Calculated properties

PBEsol predicts that Th diffusion along the coincidence interface of Ir(111) with TiN(001) (matched at 16:11 surface cells, rotated by 4.3°, TiN strained by 3.6% and 0.3%) (remark: the same calculation in r2SCAN missed its lab check; an idealized interface) has an E_m of the substitutional Th–Ir vacancy pair along [-101] of 2.76 eV and an E_m of the substitutional Th–Ir vacancy pair along [1-21] of 2.76 eV.
PBEsol gives Th diffusion along the coincidence interface of Ir(111) with N-terminated wurtzite AlN(000-1) (matched at 4:3 surface cells, rotated by 30°, AlN strained by 1% and 1%) (remark: the same calculation in r2SCAN missed its lab check; an idealized interface) an E_m of the substitutional Th–Ir vacancy pair along [-101] of 3.17 eV and an E_m of the substitutional Th–Ir vacancy pair along [1-21] of 3.17 eV.